Calculations on ε-Cu3Sn (Pmmn) (r2SCAN structure, axes a < c < b) with r²SCAN yield a Sharvin conductance per unit area through the (001) plane of 0.734 ×10¹⁵ S/m², a Sharvin conductance per unit area through the (100) plane of 0.744 ×10¹⁵ S/m², a Sharvin conductance per unit area through the (010) plane of 0.800 ×10¹⁵ S/m², a Sharvin conductance per unit area through the (110) plane of 0.795 ×10¹⁵ S/m², a Sharvin conductance per unit area through the (101) plane of 0.783 ×10¹⁵ S/m² and a Sharvin conductance per unit area through the (011) plane of 0.757 ×10¹⁵ S/m². With HSE06 on r²SCAN geometries, we obtain for interstitial La in amorphous Al2O3 (Fermi level at the middle of the band gap) (remark: not checked against measurements; a learned potential made the glass) an energetically favored charge state of 3 e. With r²SCAN-D4//PBE0-D3(BJ), we obtain for the gas-phase reaction Rh(EtCp)(cod) → Rh(cyclo[C(CH2)CHCHCHCH])(cod) + CH3 (cod: 1,5-cyclooctadiene) (remark: not checked against measurements) a reaction enthalpy at 298 K of 290.3 kJ/mol. With HSE06 on r²SCAN+rVV10 geometries, we obtain for antipolar orthorhombic (Pbca) HfO2 with La on 12.5% of the cation sites and W on 6.25% of the cation sites (stress-free, one quasi-random Hf26La4W2O64 cell) (remark: not checked against measurements) a calculated band gap Eg (counting any defect levels) of 3.73 eV. With HSE06 on r²SCAN+rVV10 geometries, we obtain for the 180° DW on (11-20) in wurtzite-type AlP (armchair inversion domain boundary) (remark: not checked against measurements) a DW energy of 235.9 mJ/m² and a domain-wall sideways-motion barrier per unit area (entire wall advancing one step) of 250.6 mJ/m². Calculations on HfN adsorbed on Hf/N-terminated HfN(100) with rev-vdW-DF2 (remark: this method missed its lab check; the program warned about an electronic state) yield a formation energy (reference species: Hf(s), NH3(g), H2(g)) of 0.42 eV. With B2GP-PLYP-D3(BJ)//ωB97X-D3(BJ), we obtain for the gas-phase dissociative ionization e⁻ + ZnEt2(NCMe) → ZnEt(NCMe) + C2H5⁺ + 2 e⁻ (NCMe: acetonitrile) (remark: not checked against measurements) a minimum energy thermochemically required for the reaction at 0 K of 10.96 eV. With rev-vdW-DF2, we obtain for Al(C2H5)I adsorbed on an aluminum-terminated γ-TiAl(110) slab (remark: some starts fell apart, so it may be short-lived) a d(Al–I) in the adsorbate of 2.92 Å.